Calculated properties

compound	symmetry	system	functional	result
SrAs4O6Br2	I4/mmm	-	rVV10	DOS near EF (about ±0.4 eV) 0.133 states/eV per atom
Sc3MoHf3N8	R-3m	-	MVS	DOS near EF (about ±0.4 eV) 0.329 states/eV per atom
TiRhP	Pnma	-	r2SCAN+SOC	DOS near EF (about ±0.4 eV) 0.347 states/eV per atom
Pt9AlSn2	P4/mmm	-	SCAN	DOS near EF (about ±0.4 eV) 0.373 states/eV per atom
La4ZnAg2Ga	R3m	R3m ordered phase, 25% dissimilar pairs	PBEsol	DOS near EF (about ±0.4 eV) 0.966 states/eV per atom; ΔE relative to the R-3m ordered structure (100% unlike pairs) -12.67 meV/atom
Cu7Co	I4/mmm	-	BEEF-vdW	DOS near EF (about ±0.4 eV) 0.603 states/eV per atom; largest on-site spin moment 1.304 μB
AlGa3Sn4S4	Pm	-	r2SCAN+rVV10+SOC	DOS near EF (about ±0.4 eV) 0.281 states/eV per atom
Fe2AlGe	P4/mmm	P4/mmm ordered phase, 67% dissimilar pairs	PBEsol	DOS near EF (about ±0.4 eV) 0.904 states/eV per atom; largest on-site spin moment 0.013 μB; spin polarization near the Fermi level -2.82 %